Cd$_{2}$Sc in P6$_{2}$22
functional: r2SCAN meta-GGA
total magnetic moment per atom: 0.00 μB per atom

hafnium silicon selenide (HfSiSe) in P4/nmm, spin-orbit: if heavy
functional: the bands' velocities (r²SCAN, with PBEsol's spin-orbit correction)
Drude plasma energy at the r2SCAN level, with any correction for the spin-orbit interaction: 3.00 eV

O$_{24}$VZr$_{11}$ in P1
functional: r²SCAN+U
calculated E$_{g}$: 1.74 eV

C$_{2}$N$_{2}$Sc$_{3}$Ta in R$\bar{3}$m
functional: r2SCAN meta-GGA
crystallographic density D$_{x}$: 6.61 g/cm3
formation energy with respect to competing phases: 11 meV per atom
cohesive energy of the solid: 7.08 eV atom⁻¹
electronic DOS g(E$_{F}$): 0.10 per eV per atom

B$_{4}$IrW in Pmma
functional: HSE06 hybrid DFT
calculated E$_{g}$: 0.00 eV

TaMo in Pm-3m
functional: r2SCAN meta-GGA
G: 81 GPa
modulus of elasticity: 218 GPa

SSiTi in P4/nmm
functional: r2SCAN meta-GGA
bulk modulus B: 137 GPa

CdInNi$_{2}$ in Fm$\bar{3}$m, spin-orbit: if heavy
functional: anisotropic Eliashberg theory in r²SCAN
anisotropic Migdal–Eliashberg critical temperature T$_{c}$ (r²SCAN, SOC-corrected where applicable): 0.0 K

FeMnNS in Pna2$_{1}$
functional: r2SCAN meta-GGA
bulk modulus B: 95 GPa

monoclinic tungstia in P2$_{1}$/c
functional: r²SCAN+U
G: 48 GPa
modulus of elasticity: 104 GPa

Li$_{2}$N$_{4}$Zr$_{3}$ in P6$_{3}$/mmc
functional: r2SCAN meta-GGA
bulk modulus B: 184 GPa

Li3Zr8N12 in Cmmm
functional: r2SCAN meta-GGA
E$_{f}$: -1.62 eV atom⁻¹

spinel LiTi2O4 in Fd-3m
functional: r2SCAN meta-GGA
remark: the magnetic order is undecided
largest atom-resolved magnetic moment: 0.22 Bohr magnetons
magnetization: 0.10 T
Fermi-level spin polarization magnitude: 24 %
energy of the lowest non-ferromagnetic order relative to the ferromagnetic state: 0.0 meV per magnetic atom

B$_{4}$TaZr in P6/mmm
functional: linear response in r²SCAN
λ$_{ep}$ (r2SCAN): 0.39

wurtzite AlN in P63mc, temperature: 500
functional: Boltzmann equation in r²SCAN
orientation-averaged phonon thermal conductivity at 500 K from r²SCAN Boltzmann transport calculations: 160.58 W m⁻¹ K⁻¹
κ$_{lat}$ along the lowest-conductivity axis (T = 500 K, BTE, r²SCAN): 149.87 W m⁻¹ K⁻¹
κ$_{L}$,max/κ$_{L}$,min at 500 K (r2SCAN, BTE): 1.11
mean relative phonon linewidth at 500 K (BTE, r2SCAN): 0.40 %
off-diagonal fraction κ$_{OD}$/κ$_{L}$ at 500 K (BTE, r2SCAN): 0.00 %

N$_{4}$SiSnZn$_{2}$ in I$\bar{4}$, (112) face
functional: r2SCAN meta-GGA
remark: may be polar
γ$_{surf}$: 2.38 J/m²

BaHg$_{2}$Te$_{3}$ in P$\bar{6}$2m
functional: r2SCAN meta-GGA
ion-clamped dielectric constant (r²SCAN): 7.01

Ga$_{2}$In$_{2}$Te$_{9}$Tl$_{2}$ in P$\bar{4}$, temperature: 600, bands: hse06, carriers: electrons, doping: 19
functional: AMSET without the carriers' screening of phonons (r²SCAN's bands fitted to HSE06's, with spin-orbit coupling)
μ$_{n}$ at 600 K from AMSET: 35 cm²/(V s)
AMSET electron mobility along the second-best axis at 600 K: 32 cm²/(V s)
fraction of electron scattering due to polar phonons in the pure crystal at 600 K: 98 %
intrinsic electron–polar-phonon scattering rate at 600 K: 165.2 per ps
μ$_{n}$ from AMSET at 600 K and 10¹⁹ electrons/cm³: 32 cm²/(V s)
electrical conductivity σ calculated with AMSET for 10¹⁹ cm⁻³ electron doping at 600 K: 51 S/cm

NaSrCaAu2 in P42/mnm
functional: phonons alone in r²SCAN, at 300 K
r2SCAN electron mean free path at 300 K: 11.0 nm

Bi$_{3}$O$_{6}$Y in Ia$\bar{3}$
functional: r2SCAN meta-GGA
E$_{f}$: -1.85 eV atom⁻¹

Cs6Sn2O7 in P21/c
functional: r2SCAN meta-GGA
volume: 25.8 Å³ per atom

Ag4CdSi2Te7 in C2
functional: r2SCAN meta-GGA
volume: 31.0 Å³ per atom

Ba3GaN3H2 in P21
functional: r²SCAN with the gap of HSE06, with independent particles
film extinction coefficient at 193 nm: 1.41
refractive index n of the film at 193 nm: 2.20

O$_{6}$SbScSn in Cmmm
functional: r2SCAN meta-GGA
G: 98 GPa
modulus of elasticity: 251 GPa